Compound, Symmetry, Theory, E_f [eV/atom]
FeGa4Al, #140, r²SCAN, -0.05